DFT results

r2SCAN predicts that Sc grain-boundary diffusion in the (11-21)[1-100] symmetric tilt GB of HCP Ru (remark: this method missed its lab check) has a segregation energy from the energetically most favorable site in bulk ruthenium (negative if exothermic) of -0.58 eV.